Q: What does DFT (r2SCAN) give for Mg substituting for Zn in Cu2ZnAl2 (P2/c) (1 in 6)?
A: The substitutional energy is 0.16 eV.

Task: estimate the DFT (LDA) result for a sheet of Pd₂Te₂SeS (P3m1, no. 156) (3 layers) (remark: doubtful).
Answer: vacuum work function 5.96 eV

Task: estimate the DFT (r2SCAN) result for a neutral copper vacancy defect in Ag₃Cu₂ (R3̄m, no. 166) (35-atom cell).
Answer: average outward displacement of the defect's nearest neighbors -0.004 angstrom and largest displacement magnitude among host-lattice atoms 0.140 angstrom

Task: estimate the HSE06+D3(BJ) result for a sheet of PdSeS (P3m1, no. 156) (5 layers) (remark: doubtful: this k-mesh is coarse for a metal).
Answer: vacuum work function 5.01 eV

Task: estimate the DFT (r2SCAN) result for S substituting for N in Sr3NBi (P63/mmc) (1 in 6) (remark: doubtful).
Answer: substitutional energy -1.31 eV

Task: estimate the PBE0 result for a chlorine-for-bromine substitution (site 1 of 2) in ordered LiBr₀.₅I₀.₅ (Cm, no. 8) (1 in 12).
Answer: calculated maximum bandgap in the neighbourhood of the Fermi energy 5.976 eV and calculated HOMO-LUMO energy gap ΔEHL 5.976 eV

Task: estimate the DFT-PBEsol result for the antiferroelectric KCN (001) surface (5.3 Å film).
Answer: ionisation energy 6.28 eV

Q: What does DFT-PBEsol give for the Li₂PbF₆ (112̄0) surface (P3̄1m, no. 162) (7.6 Å film)?
A: The specific surface energy is 0.77 J/m^2.